Computed values

We ran DFT (r2SCAN) on Cs₃SO₄H (space group P4̄3m) (uniaxial strain ε = +1% along [111]) and found that its electron effective mass m* is 0.53 m_e.
When Al₃Co₃Nb₂ (space group P4mm) (uniaxial strain ε = +2.25% along [110]) is calculated with DFT (r2SCAN) (remark: doubtful), the longest Co–neighbour distance in the first coordination sphere is 2.759 angstrom.